Relaxed structures from a DFT study of these cases:
- dimethylbis(methylcyclopentadienyl)hafnium adsorbed on a full inhibitor layer of butanethiol (bound by BuSH → C4H9S* + ½ H2; 6.1 per nm²) on bare Cu(111)
- the reaction Hf(MeCp)2Me2 → Hf(MeCp)2Me* + Me* (Hf(MeCp)2Me2 = dimethylbis(methylcyclopentadienyl)hafnium) at a full inhibitor layer of butanethiol (bound by BuSH → C4H9S* + ½ H2; 6.1 per nm²) on bare Cu(111)
- the reaction Hf(MeCp)2Me2 → C14H19Hf* + H* (by C-H scission; Hf(MeCp)2Me2 = dimethylbis(methylcyclopentadienyl)hafnium) at a full inhibitor layer of butanethiol (bound by BuSH → C4H9S* + ½ H2; 6.1 per nm²) on bare Cu(111)
- the reaction [C4H9S]* + Hf(MeCp)2Me2 → Me* + [C4H9S]Hf(MeCp)2Me (Hf(MeCp)2Me2 = dimethylbis(methylcyclopentadienyl)hafnium) at a full inhibitor layer of butanethiol (bound by BuSH → C4H9S* + ½ H2; 6.1 per nm²) on bare Cu(111)
- dimethylbis(methylcyclopentadienyl)hafnium adsorbed on a full inhibitor layer of butanethiol (bound by BuSH → C4H9S* + ½ H2; 6.1 per nm²), less one molecule per cell, on bare Cu(111)
- the reaction Hf(MeCp)2Me2 → C14H19Hf* + H* (by C-H scission; Hf(MeCp)2Me2 = dimethylbis(methylcyclopentadienyl)hafnium) at a full inhibitor layer of butanethiol (bound by BuSH → C4H9S* + ½ H2; 6.1 per nm²), less one molecule per cell, on bare Cu(111)
- the reaction Hf(MeCp)2Me2 → Hf(MeCp)2Me* + Me* (Hf(MeCp)2Me2 = dimethylbis(methylcyclopentadienyl)hafnium) at a full inhibitor layer of butanethiol (bound by BuSH → C4H9S* + ½ H2; 6.1 per nm²), less one molecule per cell, on bare Cu(111)
- the reaction [C4H9S]* + Hf(MeCp)2Me2 → Me* + [C4H9S]Hf(MeCp)2Me (Hf(MeCp)2Me2 = dimethylbis(methylcyclopentadienyl)hafnium) at a full inhibitor layer of butanethiol (bound by BuSH → C4H9S* + ½ H2; 6.1 per nm²), less one molecule per cell, on bare Cu(111)

They can include metastable forms and reference structures, such as a clean host or a free molecule. Learned potentials proposed many of the starting structures, and made any amorphous part.

A slab (C46Cu108H92HfS8), relaxed in r2SCAN+rVV10 with the first 54 atoms held:
255
Lattice="13.0813 0 0 -6.5407 11.3288 0 0 0 32.5" pbc="T T F"
Cu 2.907 0 6
Cu 7.267 0 6
Cu 11.628 0 6
Cu 0.727 1.259 6
Cu 5.087 1.259 6
Cu 9.448 1.259 6
Cu -1.454 2.518 6
Cu 2.907 2.518 6
Cu 7.267 2.518 6
Cu 0.727 3.776 6
Cu 5.087 3.776 6
Cu 9.448 3.776 6
Cu -1.454 5.035 6
Cu 2.907 5.035 6
Cu 7.267 5.035 6
Cu -3.634 6.294 6
Cu 0.727 6.294 6
Cu 5.087 6.294 6
Cu -1.454 7.553 6
Cu 2.907 7.553 6
Cu 7.267 7.553 6
Cu -3.634 8.811 6
Cu 0.727 8.811 6
Cu 5.087 8.811 6
Cu -5.814 10.07 6
Cu -1.453 10.07 6
Cu 2.907 10.07 6
Cu 1.454 0 8.056
Cu 5.814 0 8.056
Cu 10.174 0 8.056
Cu -0.727 1.259 8.056
Cu 3.634 1.259 8.056
Cu 7.994 1.259 8.056
Cu 1.454 2.518 8.056
Cu 5.814 2.518 8.056
Cu 10.174 2.518 8.056
Cu -0.727 3.776 8.056
Cu 3.634 3.776 8.056
Cu 7.994 3.776 8.056
Cu -2.907 5.035 8.056
Cu 1.454 5.035 8.056
Cu 5.814 5.035 8.056
Cu -0.727 6.294 8.056
Cu 3.634 6.294 8.056
Cu 7.994 6.294 8.056
Cu -2.907 7.553 8.056
Cu 1.454 7.553 8.056
Cu 5.814 7.553 8.056
Cu -5.087 8.811 8.056
Cu -0.727 8.811 8.056
Cu 3.634 8.811 8.056
Cu -2.907 10.07 8.056
Cu 1.454 10.07 8.056
Cu 5.814 10.07 8.056
Cu 6.526 1.25 10.13
Cu 10.891 1.245 10.135
Cu 2.174 1.251 10.137
Cu -0.008 2.499 10.073
Cu 4.362 2.525 10.109
Cu 8.717 2.512 10.089
Cu 2.188 3.75 10.088
Cu 6.533 3.754 10.096
Cu 10.897 3.754 10.1
Cu -0.039 5.02 10.085
Cu 4.364 5.03 10.099
Cu 8.722 5.026 10.108
Cu -2.187 6.296 10.105
Cu 2.187 6.303 10.089
Cu 6.526 6.317 10.115
Cu -0.013 7.539 10.077
Cu 4.356 7.527 10.125
Cu 8.715 7.525 10.101
Cu -2.185 8.801 10.122
Cu 2.162 8.797 10.121
Cu 6.53 8.808 10.123
Cu -4.361 10.073 10.093
Cu -0.001 10.064 10.099
Cu 4.359 10.06 10.099
Cu -2.174 11.312 10.095
Cu 2.176 11.318 10.08
Cu 6.547 11.302 10.11
Cu 0.73 1.27 12.148
Cu 5.081 1.271 12.144
Cu 9.449 1.251 12.141
Cu -1.438 2.57 12.149
Cu 7.267 2.581 12.147
Cu 9.448 3.739 12.132
Cu 0.734 3.789 12.073
Cu 2.87 5.037 12.086
Cu 7.282 5.045 12.072
Cu 0.727 6.25 12.072
Cu -3.625 8.795 12.102
Cu 0.699 8.763 12.147
Cu 5.111 8.77 12.136
Cu 2.862 10.097 12.096
Cu 5.082 11.24 12.144
Cu -3.619 11.266 12.138
Cu 0.715 11.268 12.13
Cu 2.886 2.602 12.18
Cu 5.1 3.77 12.175
Cu -1.442 5.027 12.151
Cu -3.626 6.324 12.181
Cu 5.092 6.28 12.209
Cu -1.44 7.497 12.169
Cu 2.855 7.478 12.201
Cu 7.297 7.517 12.187
Cu -5.771 10.088 12.173
Cu -1.448 10.099 12.164
S 3.539 1.249 13.896
S 12.269 1.231 13.884
S 7.918 1.276 13.888
S 3.66 8.781 13.859
S -2.888 5.074 13.967
S -0.831 8.827 13.975
S 7.402 8.817 14.041
S 5.14 4.976 14.08
H 0.056 5.7 14.393
H 7.323 4.138 14.73
H 7.278 5.91 14.735
H -0.247 4.028 14.813
C 6.728 5.009 15.022
H -3.675 7.85 14.993
H -3.58 9.62 14.964
H 1.136 9.762 15.04
H 5.392 0.492 15.227
H 1.083 1.977 15.173
H 9.569 2.382 15.243
C -0.327 5.052 15.196
H 2.337 5.605 15.225
H 1.106 7.996 15.162
C -4.231 8.771 15.189
H 9.773 0.62 15.272
C 4.682 1.314 15.349
H 5.223 2.261 15.263
H 5.116 7.523 15.271
C 0.502 8.901 15.266
H 0.777 0.248 15.386
C 0.306 1.235 15.36
C 9.042 1.428 15.351
C -1.779 5.397 15.432
C 4.212 8.097 15.481
H 2.161 3.931 15.681
H -1.899 6.46 15.661
H 3.429 7.41 15.81
C 2.023 4.953 16.046
H -2.213 4.809 16.247
H 5.278 9.826 16.153
C 0.569 5.218 16.417
H -1.039 2.477 16.477
C 6.453 5.002 16.514
C 4.461 9.186 16.503
H 7.673 0.411 16.646
C 3.901 1.214 16.645
C 8.238 1.35 16.633
C -0.488 1.539 16.615
C -4.749 8.816 16.617
C -0.139 9.001 16.635
H 3.571 9.821 16.592
H 3.323 0.281 16.652
H 3.172 2.029 16.694
H 7.491 2.152 16.653
H -0.749 9.911 16.683
H 11.839 0.761 16.769
H 5.878 4.107 16.782
H 5.817 5.855 16.778
H 0.461 6.235 16.812
H 7.601 8.012 16.755
H -0.835 8.167 16.771
H -5.298 9.754 16.779
H 2.706 5.11 16.885
H 8.328 5.927 17.028
H 8.359 4.18 17.091
H 0.243 4.542 17.219
C 7.741 5.052 17.331
H -3.113 7.741 17.513
H -2.911 9.48 17.52
H 1.169 2.405 17.672
H 1.522 8.123 17.693
C -3.65 8.685 17.666
H 1.526 9.871 17.702
H 5.602 0.526 17.778
H 9.88 0.64 17.82
H 5.709 7.982 17.776
C 0.868 8.999 17.782
C 4.803 1.269 17.876
C 9.125 1.432 17.871
C 0.393 1.653 17.856
H 5.304 2.244 17.911
H 9.684 2.376 17.857
C 4.797 8.582 17.864
H 0.926 0.708 18.02
H 4.004 7.884 18.156
H 5.769 10.342 18.671
C 7.457 5.105 18.825
H -0.923 2.982 18.946
C 4.985 9.633 18.948
C -0.408 2.028 19.095
H 6.883 4.231 19.145
H 6.852 5.984 19.066
C -4.2 8.741 19.085
C 0.167 8.996 19.135
H 4.064 10.203 19.108
H 3.582 0.041 19.182
H 7.831 0.35 19.237
C 4.042 1.032 19.173
C 8.346 1.312 19.174
H 2.301 3.873 19.201
H 1.294 6.346 19.173
H -0.462 8.107 19.246
H -0.485 9.869 19.239
H 11.91 1.277 19.313
H 3.241 1.764 19.301
H 7.588 2.094 19.251
H 8.18 7.921 19.262
H -4.739 9.677 19.26
H 8.373 5.147 19.419
C 2.746 4.741 19.665
C 2.21 6.044 19.654
H -3.404 8.668 19.83
H 5.268 9.183 19.902
H 4.699 1.102 20.044
H 9.005 1.398 20.041
H 0.227 2.127 19.978
H 0.878 9.01 19.964
H -0.241 4.697 20.44
C 3.933 4.761 20.434
C 3.056 6.866 20.437
H 4.566 3.91 20.643
H 2.93 7.925 20.613
C 4.144 6.079 20.904
H 6.061 7.017 20.934
H -0.46 6.325 21.064
C -0.121 5.318 21.334
H 2.072 2.489 21.356
C 5.345 6.58 21.636
Hf 2.017 5.252 22.02
H -0.81 4.942 22.098
H 5.86 5.774 22.162
C 2.164 3.029 22.303
H 5.092 7.358 22.359
H 0.227 8.479 22.619
H 3.111 2.709 22.754
H 1.366 2.675 22.967
H 2.914 8.021 23.23
H -0.946 7.323 23.254
C -0.012 7.84 23.471
C 2.474 7.111 23.612
C 1.088 6.874 23.762
H 4.254 5.849 24.098
C 3.181 5.968 24.072
C 0.946 5.574 24.306
H -0.182 8.491 24.333
C 2.228 5.024 24.513
H 0.005 5.083 24.507
H 2.442 4.042 24.904

A slab (C46Cu108H92HfS8), relaxed in r2SCAN+rVV10 with the first 54 atoms held:
255
Lattice="13.0813 0 0 -6.5407 11.3288 0 0 0 32.5" pbc="T T F"
Cu 2.907 0 6
Cu 7.267 0 6
Cu 11.628 0 6
Cu 0.727 1.259 6
Cu 5.087 1.259 6
Cu 9.448 1.259 6
Cu -1.454 2.518 6
Cu 2.907 2.518 6
Cu 7.267 2.518 6
Cu 0.727 3.776 6
Cu 5.087 3.776 6
Cu 9.448 3.776 6
Cu -1.454 5.035 6
Cu 2.907 5.035 6
Cu 7.267 5.035 6
Cu -3.634 6.294 6
Cu 0.727 6.294 6
Cu 5.087 6.294 6
Cu -1.454 7.553 6
Cu 2.907 7.553 6
Cu 7.267 7.553 6
Cu -3.634 8.811 6
Cu 0.727 8.811 6
Cu 5.087 8.811 6
Cu -5.814 10.07 6
Cu -1.453 10.07 6
Cu 2.907 10.07 6
Cu 1.454 0 8.056
Cu 5.814 0 8.056
Cu 10.174 0 8.056
Cu -0.727 1.259 8.056
Cu 3.634 1.259 8.056
Cu 7.994 1.259 8.056
Cu 1.454 2.518 8.056
Cu 5.814 2.518 8.056
Cu 10.174 2.518 8.056
Cu -0.727 3.776 8.056
Cu 3.634 3.776 8.056
Cu 7.994 3.776 8.056
Cu -2.907 5.035 8.056
Cu 1.454 5.035 8.056
Cu 5.814 5.035 8.056
Cu -0.727 6.294 8.056
Cu 3.634 6.294 8.056
Cu 7.994 6.294 8.056
Cu -2.907 7.553 8.056
Cu 1.454 7.553 8.056
Cu 5.814 7.553 8.056
Cu -5.087 8.811 8.056
Cu -0.727 8.811 8.056
Cu 3.634 8.811 8.056
Cu -2.907 10.07 8.056
Cu 1.454 10.07 8.056
Cu 5.814 10.07 8.056
Cu 2.163 1.238 10.11
Cu 6.562 1.25 10.091
Cu 10.878 1.288 10.122
Cu -0.024 2.524 10.076
Cu 4.363 2.519 10.08
Cu 8.724 2.536 10.127
Cu 2.18 3.745 10.092
Cu 6.546 3.744 10.104
Cu 10.9 3.774 10.114
Cu -0.033 5.024 10.082
Cu 4.354 5.025 10.123
Cu 8.699 5.03 10.12
Cu -2.197 6.271 10.086
Cu 2.188 6.28 10.112
Cu 6.529 6.294 10.088
Cu -0.018 7.52 10.096
Cu 4.359 7.539 10.111
Cu 8.717 7.543 10.101
Cu 2.165 8.801 10.143
Cu 6.522 8.812 10.13
Cu -0.004 10.045 10.081
Cu -4.349 10.065 10.12
Cu 4.352 10.07 10.076
Cu -6.525 11.32 10.101
Cu -2.191 11.287 10.106
Cu 2.19 11.32 10.103
Cu -2.177 8.76 10.175
Cu 5.133 1.24 12.042
Cu 11.617 0.02 12.059
Cu 0.688 1.306 12.135
Cu 2.975 2.498 12.119
Cu 0.75 3.794 12.053
Cu 7.234 5.025 12.135
Cu 0.762 6.221 12.076
Cu 7.24 7.516 12.119
Cu 0.715 11.258 12.089
Cu 2.917 0.026 12.21
Cu 9.467 1.277 12.181
Cu 7.296 2.527 12.214
Cu 11.588 2.567 12.2
Cu 5.12 3.712 12.151
Cu 9.457 3.821 12.177
Cu 2.894 4.963 12.178
Cu 5.08 6.333 12.154
Cu 9.37 6.311 12.162
Cu -1.45 7.29 12.207
Cu 2.884 7.455 12.175
Cu 0.69 8.739 12.153
Cu -3.622 8.812 12.164
Cu 5.074 8.849 12.163
Cu -1.465 10.107 12.164
Cu 2.906 10.127 12.155
Cu -5.829 10.152 12.167
S -2.026 5.213 13.252
S -0.826 8.801 13.906
S 3.533 8.752 13.914
S 7.966 8.842 13.907
S 8.081 1.27 13.985
S 5.447 5.055 13.966
S -0.236 2.169 14.066
S 2.981 1.356 14.165
Cu 2.011 3.461 14.207
H 1.376 5.996 14.542
H 11.642 0.199 14.729
H 5.154 0.462 14.675
H 5.166 2.234 14.727
H 7.605 4.49 14.925
H -6.23 11.296 14.884
C 4.606 1.344 15.023
C -1.508 5.317 15.012
H 7.271 6.224 15.04
C 12.57 0.657 15.087
H 9.894 2.404 15.136
H -0.844 4.456 15.125
C 1.875 5.189 15.089
H -0.892 6.218 15.053
C 6.836 5.227 15.169
H 5.215 7.6 15.184
H 2.885 5.533 15.333
H 1 8.118 15.314
H 0.803 9.876 15.317
H -3.615 10.124 15.276
H -3.271 8.392 15.384
C 4.638 8.507 15.378
C 0.267 8.925 15.394
C -4.068 9.137 15.406
H 5.329 9.353 15.396
C 8.941 1.981 15.466
H 8.3 2.795 15.816
H 9.85 4.5 16.024
H 1.305 5.02 16.015
C -2.527 5.328 16.133
H -3.119 6.251 16.117
H 9.958 0.292 16.331
C 4.402 1.296 16.526
H 8.241 0.311 16.623
C 9.122 0.954 16.571
C 12.478 1.007 16.559
H 1.041 2.393 16.644
H 5.783 4.044 16.616
C 6.26 5.03 16.561
H 3.209 7.501 16.62
H -1.185 7.924 16.616
H 11.704 1.767 16.697
H 5.453 5.755 16.713
H 7.624 8.1 16.67
C 3.825 8.408 16.656
C -0.544 8.811 16.673
C -4.904 9.046 16.669
H 3.126 9.25 16.715
H -5.663 9.836 16.667
H 3.779 0.429 16.781
H 3.844 2.183 16.847
H -1.224 9.666 16.765
H 6.267 0.325 16.911
H 6.347 2.064 17.033
H 12.14 0.115 17.106
H 1.477 0.751 17.068
C 0.692 1.505 17.182
C 5.722 1.199 17.277
H -1.227 4.239 17.44
H 8.104 4.445 17.479
C -1.756 5.202 17.451
H -0.968 5.966 17.457
H 2.549 3.936 17.618
H 7.777 6.154 17.584
C 7.305 5.168 17.658
H 5.458 7.605 17.816
H 1.038 7.863 17.774
C 9.328 1.619 17.932
H 10.146 2.346 17.872
H 3.447 5.414 17.856
H -3.299 8.357 17.926
C 4.706 8.398 17.903
C 0.351 8.708 17.905
C -4.063 9.142 17.938
H 5.274 9.335 17.945
H -3.511 10.09 17.94
H 0.984 9.601 17.968
H 8.431 2.202 18.176
C 3.183 4.464 18.332
H 4.104 3.898 18.463
C 0.474 1.825 18.656
C -2.582 5.319 18.725
H -3.174 6.238 18.734
H 10.503 0.034 18.832
C 5.536 1.091 18.782
H -0.262 2.62 18.786
H 9.81 4.481 18.837
H 5.002 0.173 19.038
C 9.607 0.623 19.047
H 0.387 5.074 19.006
H 1.479 2.145 19.051
C 6.747 4.971 19.061
H 0.14 0.949 19.216
H 4.946 1.929 19.166
H 6.353 3.958 19.184
H 3.369 7.273 19.199
H -1.028 7.621 19.179
H 7.639 8.082 19.237
C 3.915 8.219 19.192
C -0.426 8.533 19.203
C -4.9 9.032 19.206
H 2.235 11.25 19.158
H 6.49 1.076 19.315
H 5.93 5.671 19.264
H 3.181 9.018 19.316
H -5.646 9.831 19.25
H -1.108 9.369 19.375
C 2.493 4.701 19.633
H -1.94 5.333 19.609
C 1.119 5.051 19.8
H 7.517 5.122 19.821
H 9.758 1.123 20.006
H 4.57 8.228 20.068
H 0.246 8.462 20.062
H -4.283 9.097 20.105
H 3.049 0.374 20.156
H -1.32 3.395 20.744
C 3.091 4.793 20.919
C 2.757 0.841 21.084
Hf 1.498 2.949 21.052
H 4.133 4.611 21.135
C 0.883 5.358 21.157
H 11.985 1.803 21.457
C -0.731 2.837 21.481
H -5.787 11.267 21.507
H 4.484 2.166 21.55
H -0.066 5.633 21.59
C 1.55 0.604 21.803
C 3.517 1.776 21.826
C 2.096 5.183 21.861
H -1.013 3.242 22.461
H 2.248 5.347 22.917
C 1.567 1.38 22.994
C 2.779 2.116 22.989
H -0.447 1.171 23.702
H 3.095 2.803 23.762
C 0.557 1.344 24.089
H 0.548 2.277 24.653
H 0.79 0.535 24.788

A slab (C46Cu108H92HfS8), relaxed in r2SCAN+rVV10 with the first 54 atoms held:
255
Lattice="13.0813 0 0 -6.5407 11.3288 0 0 0 32.5" pbc="T T F"
Cu 2.907 0 6
Cu 7.267 0 6
Cu 11.628 0 6
Cu 0.727 1.259 6
Cu 5.087 1.259 6
Cu 9.448 1.259 6
Cu -1.454 2.518 6
Cu 2.907 2.518 6
Cu 7.267 2.518 6
Cu 0.727 3.776 6
Cu 5.087 3.776 6
Cu 9.448 3.776 6
Cu -1.454 5.035 6
Cu 2.907 5.035 6
Cu 7.267 5.035 6
Cu -3.634 6.294 6
Cu 0.727 6.294 6
Cu 5.087 6.294 6
Cu -1.454 7.553 6
Cu 2.907 7.553 6
Cu 7.267 7.553 6
Cu -3.634 8.811 6
Cu 0.727 8.811 6
Cu 5.087 8.811 6
Cu -5.814 10.07 6
Cu -1.453 10.07 6
Cu 2.907 10.07 6
Cu 1.454 0 8.056
Cu 5.814 0 8.056
Cu 10.174 0 8.056
Cu -0.727 1.259 8.056
Cu 3.634 1.259 8.056
Cu 7.994 1.259 8.056
Cu 1.454 2.518 8.056
Cu 5.814 2.518 8.056
Cu 10.174 2.518 8.056
Cu -0.727 3.776 8.056
Cu 3.634 3.776 8.056
Cu 7.994 3.776 8.056
Cu -2.907 5.035 8.056
Cu 1.454 5.035 8.056
Cu 5.814 5.035 8.056
Cu -0.727 6.294 8.056
Cu 3.634 6.294 8.056
Cu 7.994 6.294 8.056
Cu -2.907 7.553 8.056
Cu 1.454 7.553 8.056
Cu 5.814 7.553 8.056
Cu -5.087 8.811 8.056
Cu -0.727 8.811 8.056
Cu 3.634 8.811 8.056
Cu -2.907 10.07 8.056
Cu 1.454 10.07 8.056
Cu 5.814 10.07 8.056
Cu 2.161 1.242 10.119
Cu 6.558 1.244 10.097
Cu 10.876 1.279 10.118
Cu -0.025 2.519 10.08
Cu 4.36 2.511 10.063
Cu 8.728 2.546 10.107
Cu 2.18 3.748 10.095
Cu -2.168 3.771 10.126
Cu 6.551 3.76 10.106
Cu -0.038 5.023 10.1
Cu 4.341 5.039 10.121
Cu 8.689 5.025 10.097
Cu -2.184 6.269 10.079
Cu 2.188 6.278 10.107
Cu 6.527 6.284 10.106
Cu -0.022 7.519 10.101
Cu 4.369 7.529 10.127
Cu 8.709 7.558 10.074
Cu 2.166 8.794 10.139
Cu 6.517 8.82 10.118
Cu -4.349 10.07 10.122
Cu 0.008 10.059 10.105
Cu 4.351 10.063 10.074
Cu -6.528 11.326 10.119
Cu -2.187 11.289 10.116
Cu 2.182 11.313 10.096
Cu -2.17 8.76 10.171
Cu 9.379 6.331 12.047
Cu 11.594 0.013 12.072
Cu 5.129 1.268 12.063
Cu 9.417 1.29 12.14
Cu 2.992 2.5 12.118
Cu 0.727 3.786 12.05
Cu 5.099 3.759 12.085
Cu 0.778 6.216 12.072
Cu 7.226 7.538 12.082
Cu 0.69 8.724 12.148
Cu 2.906 10.122 12.14
Cu 2.912 0.014 12.207
Cu 0.685 1.316 12.169
Cu 11.584 2.495 12.21
Cu 7.291 2.573 12.172
Cu 9.489 3.823 12.163
Cu 2.888 4.95 12.211
Cu 7.264 5.022 12.198
Cu 5.057 6.257 12.229
Cu -1.437 7.234 12.234
Cu 2.895 7.44 12.168
Cu -3.596 8.813 12.152
Cu 5.071 8.827 12.157
Cu -1.451 10.118 12.167
Cu -5.851 10.153 12.179
Cu 0.735 11.262 12.157
S -2.302 5.288 13.441
S -0.846 8.765 13.886
S 3.517 8.791 13.889
S -5.045 8.877 13.872
S 7.74 1.227 13.966
S 2.949 1.289 14.138
S -0.223 2.366 14.118
S 6.251 5.712 14.105
Cu 1.979 3.424 14.183
H 13.064 0 14.63
H 4.543 4.075 14.646
H 2.806 5.894 14.739
H 1.04 5.717 14.845
H 5.202 1.783 14.901
H 9.852 1.94 14.926
H 4.815 0.07 15.017
H 9.651 0.17 14.969
C 1.997 5.202 14.987
H 6.185 3.515 15.054
C 5.494 4.362 15.105
H 9.015 5.571 15.059
C -2.993 5.783 15.069
H -2.863 6.868 15.123
C -0.392 0.86 15.191
C 4.433 1.078 15.209
C 9.156 1.128 15.154
H 11.615 0.74 15.328
H 5.268 7.89 15.268
H 0.991 8.059 15.274
H -3.159 9.129 15.341
H 0.813 9.824 15.263
C 4.602 8.751 15.385
C 0.273 8.877 15.357
C -4.213 9.403 15.438
H 5.206 9.661 15.356
H -4.284 10.492 15.448
H 2.096 4.937 16.052
H 10.655 4.014 16.154
C -2.288 5.1 16.227
H -1.206 5.272 16.159
H 1.379 0.789 16.391
C 0.312 0.958 16.534
C 5.285 4.795 16.546
C 8.606 1.22 16.564
H 4.655 5.692 16.578
H 8.317 7.678 16.581
H 3.169 7.751 16.634
H -1.131 7.88 16.635
C 3.767 8.671 16.649
C -4.862 8.766 16.65
C -0.533 8.799 16.64
H 7.146 8.979 16.645
H 7.873 0.418 16.711
C 4.039 1.269 16.664
H 8.05 2.159 16.664
H 3.051 9.501 16.669
H -1.246 9.631 16.672
H 3.482 2.211 16.768
H 0.765 3.028 16.891
H 7.054 5.947 16.928
H 3.349 0.473 16.96
H -0.058 0.114 17.135
H 4.713 4.005 17.051
H 7.283 4.219 17.068
H -0.892 2.613 17.233
C 0.133 2.247 17.327
C 6.584 5.033 17.303
H 5.907 2.079 17.373
H 5.792 0.339 17.5
H 10.385 1.957 17.51
H 10.228 0.214 17.576
C 5.221 1.265 17.625
H 9.187 5.406 17.62
C -2.822 5.612 17.561
H -2.726 6.704 17.586
C 9.662 1.15 17.659
H 5.325 7.859 17.886
H 1.007 7.954 17.883
C 4.635 8.711 17.903
C 0.343 8.826 17.889
H -3.158 9.14 17.912
H 5.268 9.607 17.871
H 0.999 9.704 17.854
C -4.246 9.257 17.958
H -4.435 10.331 18.066
H 2.7 5.847 18.222
H 1.188 4.992 18.498
H 2.723 4.13 18.599
H -1.045 5.219 18.737
C 0.478 2.033 18.795
H -2.245 3.931 18.816
C -2.12 5.016 18.77
C 2.223 5.072 18.832
C 6.387 5.116 18.809
H 1.512 1.688 18.909
C 9.043 1.27 19.046
C 4.765 1.392 19.072
H 8.505 2.217 19.147
H 5.694 5.919 19.075
H 8.492 7.448 19.101
H 8.325 0.464 19.226
H -0.172 1.272 19.24
H 4.206 2.322 19.226
H 5.972 4.178 19.191
H -1.129 7.98 19.243
C -4.787 8.52 19.177
C 3.831 8.711 19.196
C -0.472 8.853 19.174
H -1.106 9.743 19.217
H 4.099 0.564 19.337
H 7.327 5.301 19.335
H 3.189 7.83 19.273
H 7.213 8.648 19.268
H 3.185 9.592 19.254
H 0.364 2.945 19.385
H -2.511 5.432 19.702
H 9.799 1.23 19.833
H 5.606 1.385 19.769
H 4.483 8.716 20.073
H -4.327 8.881 20.1
H 0.174 8.858 20.055
C 2.313 5.419 20.282
H 0.346 6.382 20.704
H 4.377 4.788 20.824
C 1.333 6.114 21.049
H -1.022 4.332 21.069
C 3.459 5.281 21.109
H 3.316 1.449 21.339
H -1.015 2.796 21.936
C -0.59 3.803 21.919
H 0.826 0.904 22.204
C 2.849 1.846 22.227
Hf 1.629 3.959 22.161
C 1.873 6.388 22.338
C 3.194 5.881 22.361
C 1.552 1.524 22.711
H -0.972 4.316 22.82
H 4.439 3.133 23.114
H 1.382 6.922 23.137
C 3.448 2.712 23.179
H 3.867 5.908 23.205
C 1.333 2.195 23.931
H -0.77 1.863 24.194
C 2.498 2.964 24.21
C 0.112 2.112 24.784
H 2.661 3.558 25.097
H -0.079 3.054 25.3
H 0.233 1.338 25.547
